Calculated properties

Crystal & Symmetry & Theory & Remark & Pugh's ratio B/G & Longitudinal speed of sound [km s⁻¹] & Transverse elastic wave velocity v$_t$ [km s⁻¹] & Debye sound velocity v$_D$ [km s⁻¹] & T$_{Debye}$ [K] & Minimum lattice thermal conductivity κ$_{min}$ [W/mK] & experiment \\
\hline
BTON & P4/mmm, no. 123 & r²SCAN & - & 1.49 & 6.64 & 3.95 & 4.38 & 543 & 1.4 & - \\
Ba$_2$CaV$_2$Si$_4$O$_{14}$ & P1, no. 1 & r2SCAN+U & - & 1.97 & 5.71 & 3.14 & 3.50 & 435 & 1.2 & - \\
Sc$_4$PtZn$_3$ & Pmmm, no. 47 & r²SCAN & metallic, and in good metals electrons carry most of the heat & 1.81 & 5.04 & 2.84 & 3.16 & 358 & 0.86 & - \\
Be3Fe4Si3O12Se & P2 & r2SCAN+U & - & 2.73 & 7.29 & 3.62 & 4.06 & 524 & 1.5 & - \\
V2O2(AsO4) & P212121 & r2SCAN+U & - & 1.75 & 6.97 & 3.97 & 4.41 & 589 & 1.7 & - \\
SiP4H8 & P21/c & r2SCAN+rVV10 & - & 1.78 & 3.02 & 1.71 & 1.90 & 232 & 0.60 & - \\
MnNi$_2$Au & P4/mmm, no. 123 & r²SCAN & metallic, and in good metals electrons carry most of the heat & 2.09 & 4.87 & 2.63 & 2.94 & 371 & 1.0 & - \\
AgCuMgF6 & P-31c & r²SCAN & - & 3.31 & 4.56 & 2.12 & 2.38 & 304 & 0.90 & - \\
Ti$_2$MnZnO$_6$ & R3 & r2SCAN+U & - & 2.79 & 7.44 & 3.66 & 4.11 & 557 & 1.7 & - \\
Ag2NbVS4 & P-6m2 & r²SCAN & - & 2.52 & 4.85 & 2.47 & 2.77 & 312 & 0.78 & - \\
KTlBr4 & Pnna & r2SCAN+rVV10 & - & 2.44 & 2.21 & 1.14 & 1.27 & 116 & 0.23 & - \\
UCoSn & P$\bar{6}$2m, no. 189 & r²SCAN & metallic, and in good metals electrons carry most of the heat & 1.90 & 3.97 & 2.21 & 2.46 & 271 & 0.64 & Debye temperature = 194 K (Fe2P type) \\
Sr$_2$YRh$_9$ & R$\bar{3}$m, no. 166 & r²SCAN & metallic, and in good metals electrons carry most of the heat & 2.87 & 4.76 & 2.32 & 2.61 & 297 & 0.77 & - \\
Y$_5$InAl$_4$ & P4/mmm, no. 123 & r²SCAN & metallic, and in good metals electrons carry most of the heat & 1.93 & 4.87 & 2.70 & 3.01 & 310 & 0.69 & - \\
Fe$_5$Ni$_2$Pt & I4/mmm, no. 139 & r²SCAN & metallic, and in good metals electrons carry most of the heat & 5.14 & 4.88 & 1.92 & 2.18 & 282 & 0.92 & - \\
Rh$_3$As$_2$ & P$\bar{4}$m2, no. 115 & r²SCAN & metallic, and in good metals electrons carry most of the heat & 3.16 & 5.27 & 2.48 & 2.79 & 334 & 0.92 & - \\
La$_2$ScPd$_3$Ge$_4$ & P$\bar{4}$m2, no. 115 & r²SCAN & metallic, and in good metals electrons carry most of the heat & 2.65 & 4.54 & 2.27 & 2.55 & 278 & 0.68 & - \\
BaZnSn$_2$F$_8$ & P$\bar{1}$, no. 2 & r2SCAN+rVV10 & - & 2.73 & 3.08 & 1.53 & 1.71 & 205 & 0.55 & - \\
NiAuAl$_4$ & P4/mmm, no. 123 & r²SCAN & metallic, and in good metals electrons carry most of the heat & 2.24 & 5.57 & 2.95 & 3.30 & 385 & 0.98 & - \\
B2 ScPt & Pm-3m & r²SCAN & metallic, and in good metals electrons carry most of the heat & 3.51 & 4.31 & 1.96 & 2.21 & 252 & 0.67 & Debye temperature = 227 K (CsCl type, calorimetric, extrapolated to 0 K) \\
MgPd$_2$Cu & I4/mmm, no. 139 & r²SCAN & metallic, and in good metals electrons carry most of the heat & 2.76 & 4.80 & 2.37 & 2.66 & 328 & 0.91 & - \\
Sc$_3$Ru$_3$Ge$_2$P & P$\bar{6}$2m, no. 189 & r²SCAN & metallic, and in good metals electrons carry most of the heat & 1.63 & 6.43 & 3.73 & 4.14 & 493 & 1.2 & - \\
Fe$_4$NdP$_{12}$ & Im-3 & r²SCAN & metallic, and in good metals electrons carry most of the heat & 1.28 & 8.06 & 4.99 & 5.50 & 681 & 1.7 & - \\
Co$_3$Sn$_7$ & Im$\bar{3}$m, no. 229 & r²SCAN & metallic, and in good metals electrons carry most of the heat & 2.18 & 4.38 & 2.34 & 2.61 & 290 & 0.70 & - \\